Q: What does MS0 give for Cr substituting for Ag in AgAlO2 (P63/mmc) (1 in 8)?
A: The net magnetic moment of the simulation cell (spin only) is 4.998 Bohr magnetons and the maximum local spin moment is 3.978 Bohr magnetons.

Task: estimate the r2SCAN result for a neutral Ga vacancy (2-fold site) in CrGa3 (P42/mnm) (32-atom cell) (remark: doubtful).
Answer: net magnetic moment of the simulation cell (spin only) 3 Bohr magnetons and maximum local spin moment 1.863 Bohr magnetons

Task: estimate the N12 result for Nb replacing Zn (Nb_Zn) in chalcopyrite ZnSiAs2 (doped with 10% niobium).
Answer: net magnetic moment of the simulation cell (spin only) 1 Bohr magnetons and maximum local spin moment 0.549 Bohr magnetons

Q: What does optPBE-vdW give for the neutral Ga vacancy (V_Ga) (next to 4 Sb) in monoclinic As2 Ga7 P3 Sb2 (Cm, #8) (42-atom simulation cell) (remark: doubtful)?
A: The net magnetic moment of the simulation cell (spin only) is 0.142 Bohr magnetons and the maximum local spin moment is 0.022 Bohr magnetons.

Task: estimate the BLYP result for Si substituting for As (site 3 of 3) in In6AlPAs6 (Imm2) (1 in 12) (remark: doubtful).
Answer: net magnetic moment of the simulation cell (spin only) 0.360 Bohr magnetons and maximum local spin moment 0.031 Bohr magnetons

Task: estimate the PBEsol+U result for Sb substituting for Se in NpOSe (P4/nmm) (1 in 8).
Answer: net magnetic moment of the simulation cell (spin only) 27.25 Bohr magnetons and maximum local spin moment 3.139 Bohr magnetons

Task: estimate the mBJ result for Co replacing Al (Co_Al) in 3C-AlN (doped with 12.5% cobalt).
Answer: net magnetic moment of the simulation cell (spin only) 4.005 Bohr magnetons and maximum local spin moment 2.865 Bohr magnetons

Q: What does AM05 give for Mo replacing Mg (Mo_Mg) in wurtz-stannite MgCu2SiS4 (1/4 substitution)?
A: The net magnetic moment of the simulation cell (spin only) is 2 Bohr magnetons and the maximum local spin moment is 1.504 Bohr magnetons.

Task: estimate the PBEsol result for Ru substituting for Ag (4-fold site) in Ag6SiSO8 (I41/amd) (1 in 12) (remark: doubtful: the moment doesn't fit the electron count, so bands are partly filled on this k-mesh).
Answer: net magnetic moment of the simulation cell (spin only) 3.563 Bohr magnetons and maximum local spin moment 2.486 Bohr magnetons

Q: What does r2SCAN+rVV10 give for Ni replacing Cu (Ni_Cu) in orthorhombic Al1 Cu1 Se4 Sn1 (Imma, #74) (1/4 substitution) (remark: doubtful: the moment doesn't fit the electron count, so bands are partly filled on this k-mesh)?
A: The net magnetic moment of the simulation cell (spin only) is 1.137 Bohr magnetons and the maximum local spin moment is 1.006 Bohr magnetons.

Q: What does r2SCAN+D3(BJ)-ATM give for the neutral Sb vacancy (V_Sb) (site 1 of 2) in trigonal ordered AlAs0.5Sb0.5 (P3m1, #156) (32-atom simulation cell) (remark: doubtful)?
A: The net magnetic moment of the simulation cell (spin only) is 0.902 Bohr magnetons.

Q: What does MVS give for a neutral Nb-on-Y antisite in YNbO4 (P2/c) (24-atom cell)?
A: The net magnetic moment of the simulation cell (spin only) is 1.997 Bohr magnetons and the maximum local spin moment is 0.821 Bohr magnetons.

Q: What does HSE06 give for Cr replacing W (Cr_W) in trigonal Mo3 N5 Ta1 W1 (P3m1, #156) (1/4 substitution) (remark: doubtful)?
A: The net magnetic moment of the simulation cell (spin only) is 2.21 Bohr magnetons.

Q: What does optB86b-vdW+U+SOC give for a neutral K vacancy (20-fold site) in K3YbV2O8 (P-3m1) (28-atom cell) (remark: 4f levels left out; 4f moments left out)?
A: The net magnetic moment of the simulation cell (spin only) is 1.001 Bohr magnetons, the maximum local spin moment is 0.142 Bohr magnetons and the max. abs. orbital moment on a single atom is 0.002 Bohr magnetons.

Q: What does PBEsol give for Be replacing Si (Be_Si) in cubic Ba1 Si2 (P4332, #212) (doped with 12.5% beryllium) (remark: doubtful)?
A: The net magnetic moment of the simulation cell (spin only) is 0.156 Bohr magnetons and the maximum local spin moment is 0.028 Bohr magnetons.

Task: estimate the TASK result for a neutral O vacancy (site 4 of 10) in K2Cr3O10 (P21/c) (60-atom cell).
Answer: net magnetic moment of the simulation cell (spin only) 2 Bohr magnetons and maximum local spin moment 1.169 Bohr magnetons

Task: estimate the HISS result for Ca substituting for K (12-fold site) in K4Ru2OCl10 (I4/mmm) (12.5% Ca).
Answer: net magnetic moment of the simulation cell (spin only) 1 Bohr magnetons and maximum local spin moment 1.160 Bohr magnetons

Q: What does r2SCAN give for the neutral Fe vacancy (V_Fe) (site 1 of 2) in monoclinic Fe1 K1 S1 Se1 (P2, #3) (32-atom simulation cell)?
A: The net magnetic moment of the simulation cell (spin only) is 2 Bohr magnetons and the maximum local spin moment is 3.357 Bohr magnetons.

Task: estimate the optB88-vdW result for the neutral K vacancy (V_K) (7-fold site) in orthorhombic Br3 Cu1 K2 (Pnma, #62) (48-atom simulation cell).
Answer: net magnetic moment of the simulation cell (spin only) 0.972 Bohr magnetons and maximum local spin moment 0.102 Bohr magnetons

Q: What does r2SCAN give for Au replacing Mg (Au_Mg) in monoclinic Mg1 S1 Se3 Zn3 (Cm, #8) (1/4 substitution) (remark: doubtful)?
A: The net magnetic moment of the simulation cell (spin only) is 0.335 Bohr magnetons and the maximum local spin moment is 0.085 Bohr magnetons.

Task: estimate the r2SCAN result for Mn replacing Zr (Mn_Zr) in tetragonal Al1 Sc1 Zr2 (P4/mmm, #123) (1/16 substitution) (remark: doubtful).
Answer: net magnetic moment of the simulation cell (spin only) 2.342 Bohr magnetons

Task: estimate the DD-r2SCANH result for Sn substituting for Mo in 2H-MoSe2 (P63/mmc) (1 in 8).
Answer: net magnetic moment of the simulation cell (spin only) 2 Bohr magnetons and maximum local spin moment 0.414 Bohr magnetons

Q: What does r2SCAN+D3(BJ) give for a neutral V vacancy (5-fold site) in TaNbV2O10 (P1) (28-atom cell) (remark: doubtful)?
A: The net magnetic moment of the simulation cell (spin only) is 1 Bohr magnetons and the maximum local spin moment is 0.803 Bohr magnetons.

Task: estimate the r2SCAN result for a neutral Ga-on-P antisite defect (Ga_P) (site 2 of 5) in rhombohedral ordered GaP0.625As0.375 (R3m, #160) (48-atom simulation cell) (remark: doubtful: the moment doesn't fit the electron count, so bands are partly filled on this k-mesh).
Answer: net magnetic moment of the simulation cell (spin only) 1 Bohr magnetons and maximum local spin moment 0.139 Bohr magnetons